DFT results

melilite-type strontium zinc silicate, (2 0 1)-oriented surface by r2SCAN => specific surface energy 1.12 J m-2